DFT results

According to DD-r²SCAN, H at an interstitial site neighboring Hf on the Al site (H<sub>i</sub>–Hf<sub>Al</sub>) in alpha-aluminium oxide [No. 167] (net magnetization 1 μB (q = -1), 0 μB (q = -2), metastable geometry for q = -1) has a generalised configuration coordinate offset ΔQ between the -1 and -2 charge states of 4.36 amu^½ Å and a largest single-atom relaxation between charge states -1 and -2 of 0.66 Å.